Computed values

| crystal | space group | case | experiment | functional | electron work function [eV] |
|---|---|---|---|---|---|
| VO$_2$ (vanadium(IV) oxide) | I$\bar{4}$m2 | (100) face | VO2 (P21/c): work function 4.81 eV | r2SCAN | 5.63 |
| Ta$_2$NbRu$_3$ (211) | Pmma | - | - | r2SCAN | 4.35 |
| SrRu$_2$As$_2$ (001) | I4/mmm | - | - | r2SCAN | 1.56 |
| La$_3$RuN$_5$ (102) | P4/ncc | - | - | r²SCAN+rVV10 | 2.46 |
| LaPd$_4$Ag (131) | Cmmm | - | - | r2SCAN | 4.15 |
| Nd$_5$Bi$_3$ (0001) | P6$_3$/mcm | - | - | r²SCAN+rVV10 | 2.63 |
| Mn$_5$Sn$_7$ (110) | I4mm | - | - | r2SCAN | 4.48 |
| MoTc$_2$Ge (112) | P4$_2$/mmc | - | - | r2SCAN | 4.38 |
| CrAlGe (010) | Fdd2 | - | - | r2SCAN | 4.17 |
| Hf$_2$Mo$_2$C$_3$ (001) | C2/m | - | - | r2SCAN | 3.98 |
| Si$_{11}$As$_4$ (001) | C2/m | - | - | r2SCAN | 5.16 |
| hexagonal tantalum disilicide (11$\bar{2}$1) | - | - | TaSi2 (P6222): work function 4.71 eV (298 K) | r²SCAN+rVV10 | 4.46 |
| GeIrTe (210) | P2$_1$3 | - | - | r²SCAN+rVV10 | 4.62 |
| CoNiSi (310) | C2/m | - | - | r2SCAN | 4.85 |
| MoRuP2 | P63/mmc | (10-13) surface | - | r2SCAN | 4.85 |
| PbSc$_3$Te$_6$ (001) | C2/m | - | - | r2SCAN | 4.82 |
| Cu3Au2 | I4/mmm | (103) surface | - | r²SCAN+rVV10 | 4.74 |
| Ag2Hg | Immm | (031) surface | - | r²SCAN+rVV10 | 4.59 |
| Mg$_8$CuAg$_7$Sb$_8$ (100) | F$\bar{4}$3m | - | - | r²SCAN+rVV10 | 4.12 |
| TiWO4 | Cmcm | (001) surface | - | r²SCAN+rVV10 | 4.59 |
| Li2AuSn | F-43m | (210) surface | - | r2SCAN | 3.83 |
| α-ruthenium tetraphosphide (111) | - | - | - | r2SCAN | 5.15 |
| ScMoN$_2$ (10$\bar{1}$2) | P6$_3$/mmc | - | - | r2SCAN | 3.54 |
| Zr$_2$CoNiGeSb (001) | I2$_1$2$_1$2$_1$ | no spin | - | r2SCAN | 3.52 |
| rock-salt ScS | Fm-3m | (100) surface | - | r2SCAN | 2.73 |
| ScFeCo$_2$ (110) | Fm$\bar{3}$m | - | - | r2SCAN | 4.26 |
| YZn$_2$Ga (131) | Cmcm | - | - | r2SCAN | 4.02 |
| hexagonal Mn5Si3 | P63/mcm | (10-10) surface | - | r2SCAN | 4.73 |
| La$_2$YMg$_2$ (10$\bar{1}$4) | R$\bar{3}$m | - | - | r2SCAN | 3.24 |
| Gd$_2$CoOsB$_4$ (101) | P2$_1$/m | - | - | r2SCAN | 2.28 |
| HfTaNi | P4/mbm | (211) surface, no spin | - | r2SCAN | 4.21 |
| Pd2CuGa | I4/mmm | (213) surface | - | PBEsol | 4.68 |